Calculated properties

compound, system, theory, remark, result
amorphous Al2O3 with 7.2×10¹⁴ OH/cm², "MoO2Cl2 adsorbed on a full inhibitor layer of pivalic acid (bound by tBuCOOH + OH* → C5H9O2* + H2O; 3.6 per nm²), 1.11 nm² surface unit cell, gas-phase pressure of 10 Pa", transition-state theory on HSE06-D3(BJ)//r2SCAN+rVV10, not checked against measurements; one patch of a glass that a learned potential made; the slab has a lower form; with estimated vibrations, "log10 of the equilibrium fractional coverage by the intact molecule, ignoring reactions (400 °C) -10.4"
amorphous Si3N4 with 4.3 NH2 and 4.3 NH per nm², "bis(ethylcyclopentadienyl)ruthenium adsorbed on a full inhibitor layer of 1,2,4-triazole (bound by triazole + NH2* → C2H2N3* + NH3; 3.4 per nm²), less one molecule per cell,, 1.16 nm² cell, gas at 10 Pa", transition-state theory on rev-vdW-DF2//r2SCAN+rVV10, not checked against measurements; one patch of a glass that a learned potential made; the slab has a lower form; with estimated vibrations, "log10 of the equilibrium fractional coverage by the intact molecule, ignoring reactions (250 °C) -5.9"
amorphous HfO2 with 6.7 OH per nm², "tricarbonyl(trimethylenemethane)ruthenium adsorbed, 1.19 nm² cell, gas at 10 Pa", transition-state theory on optB88-vdW//r2SCAN+rVV10, not checked against measurements; one patch of a glass that a learned potential made, "log10 of the equilibrium fractional coverage by the intact molecule, ignoring reactions (250 °C) -4.8"
clean (111) surface of copper, "MoO2Cl2 adsorbed on a full inhibitor layer of acetylacetone (enol) (bound by Hacac → C5H7O2* + ½ H2; 2.7 per nm²), less one molecule per cell,, 1.48 nm² surface unit cell, gas-phase pressure of 10 Pa", transition-state theory on rev-vdW-DF2//r2SCAN+rVV10, not checked against measurements; with estimated vibrations, "log10 of the equilibrium fractional coverage by the intact molecule, ignoring reactions (400 °C) -3.7"
clean (110) surface of tungsten, "SiH2I2 adsorbed on a full inhibitor layer of butanethiol (bound by BuSH → C4H9* + S* + ½ H2; 2.7 per nm²), 1.48 nm² surface unit cell, gas-phase pressure of 10 Pa", transition-state theory on rev-vdW-DF2//r2SCAN+rVV10, not checked against measurements; with estimated vibrations, "log10 of the equilibrium fractional coverage by the intact molecule, ignoring reactions (400 °C) -9.8"
amorphous SiO2 with 4.1 × 10¹⁴ F atoms/cm², "(dimethylamino)trimethylsilane adsorbed, 1.45 nm² surface unit cell, gas-phase pressure of 10 Pa", transition-state theory on r2SCAN+rVV10, not checked against measurements; one patch of a glass that a learned potential made; the slab has a lower form, "log10 of the equilibrium fractional coverage by the intact molecule, ignoring reactions (250 °C) -8.4"
clean (0001) surface of ruthenium, "H2O adsorbed on a full inhibitor layer of methoxytrimethylsilane (bound by SiMe3(OMe) → SiC4H11O* + ½ H2; 2.5 per nm²), 1.57 nm² surface unit cell, gas-phase pressure of 10 Pa", transition-state theory on r2SCAN+rVV10, this method missed its lab check on layers' densities and losses; includes a rearrangement of the surface; some of the layer's molecules broke further as it was packed, "log10 of the equilibrium fractional coverage by the intact molecule, ignoring reactions (250 °C) -8.6"
clean (110) surface of molybdenum, "bis(ethylbenzene)molybdenum adsorbed on a full inhibitor layer of trimethoxy(propyl)silane (bound by Si(nPr)(OMe)3 → SiC5H13O2* + CH2O* + ½ H2; 2.0 per nm²), less one molecule per cell,, 1.54 nm² surface unit cell, gas-phase pressure of 10 Pa", transition-state theory on optB88-vdW//r2SCAN+rVV10, not checked against measurements; with estimated vibrations, "log10 of the equilibrium fractional coverage by the intact molecule, ignoring reactions (250 °C) -0.8"